compound & system & method & remark & result \\
\hline
V_O near the SiO₂/Si(001) interface, model 3 & 5.7 Å into the amorphous SiO2 from interface 1, total charge 0, reaction: Si-Si + H2O → Si-OH + H-Si & HSE06 & one path at one site in one model; not checked against measurements & initial-state energy on the reaction path, measured from the bare neutral site and isolated H₂O -0.18 eV; saddle-point energy relative to the neutral site and H₂O at infinite separation 1.06 eV; EFS relative to neutral site + H₂O(g) -2.05 eV \\
V_O defect in the vicinity of the interface between HfO₂/SiO₂ and Si₀.₇₅Ge₀.₂₅(001) coherently strained to Si & 2.6 Å into the amorphous SiO2 from interface 1, the upper (001) face of Si0.75Ge0.25 against SiO2, total charge 0, reaction: among the atoms of Si-Si + H2O, a step that breaks Si-H and O-H and forms Si-H and O-H & HISS & one path at one site in one model; not checked against measurements & initial-state energy on the reaction path, measured from the bare neutral site and isolated H₂O -2.96 eV; EFS relative to neutral site + H₂O(g) -2.97 eV \\
regular Si-O bonding site near the all-amorphous interface of Al₂O₃ on SiO₂ & 0.4 Å into the amorphous Al2O3 from interface 1, total charge 0, reaction: Si-O + H2O → Si-OH + H-O & r²SCAN+rVV10 & one path at one site in one model; not checked against measurements & initial-state energy on the reaction path, measured from the bare neutral site and isolated H₂O -1.05 eV; saddle-point energy relative to the neutral site and H₂O at infinite separation 1.58 eV; EFS relative to neutral site + H₂O(g) -0.26 eV \\
an O vacancy near the interface of nitrided SiO2 on the polar faces of 4H-SiC & 0.6 Å into the amorphous SiO2 from interface 2, the C face, (000-1), of 4H-SiC against nitrided SiO2, total charge 0, reaction: Si-C + H2O → Si-OH + H-C & HISS & one path at one site in one model; an end point may not be fully relaxed; may include a change elsewhere in the stack; the path dips below its start; not checked against measurements & initial-state energy on the reaction path, measured from the bare neutral site and isolated H₂O 0.64 eV \\
O vacancy in the interfacial region of orthorhombic HfO₂(100) on amorphous SiO₂ & 1.9 Å into the amorphous SiO2 from interface 1, total charge 0, reaction: Si-Si + H2O → Si-OH + H-Si & r2SCAN & one path at one site in one model; the bonds that change differ from those named; not checked against measurements & initial-state energy on the reaction path, measured from the bare neutral site and isolated H₂O -0.78 eV; saddle-point energy relative to the neutral site and H₂O at infinite separation 1.40 eV; EFS relative to neutral site + H₂O(g) -0.31 eV \\